{"formula": "Cu4Bi2O", "sg": "Amm2", "xc": "r²SCAN+rVV10", "ρ_calc [g/cm³]": 9.86, "ΔE vs. competing phases [meV per atom]": 208, "cohesive energy Ec [eV/atom]": 3.61, "density of states at the Fermi energy [per eV per atom]": 0.34}
{"formula": "TaMnAl(121) slab", "sg": "Imma", "xc": "r2SCAN", "surface energy per unit area [J m-2]": 2.44}
{"formula": "KAlSiSe4", "sg": "I222", "xc": "r²SCAN+rVV10", "K0 [GPa]": 20}
{"formula": "KGaO2", "sg": "R3", "xc": "r2SCAN", "calculated direct gap Eg^dir [eV]": 3.35}
{"formula": "Cd7CoCr22S40", "sg": "Cm", "xc": "r2SCAN", "ρ_calc [g/cm³]": 4.12, "ΔE vs. competing phases [meV per atom]": 16, "cohesive energy Ec [eV/atom]": 3.95}
{"formula": "Mn3FeIr2", "sg": "Amm2", "xc": "r2SCAN", "enthalpy of formation [eV/atom]": -0.30}
{"formula": "BiScO4", "sg": "P2/c", "xc": "r2SCAN", "enthalpy of formation [eV/atom]": -2.14}
{"formula": "Mn2Pd4As", "sg": "P-4m2", "xc": "r2SCAN", "ρ_calc [g/cm³]": 9.09, "ΔE vs. competing phases [meV per atom]": 107, "cohesive energy Ec [eV/atom]": 4.05, "density of states at the Fermi energy [per eV per atom]": 0.47}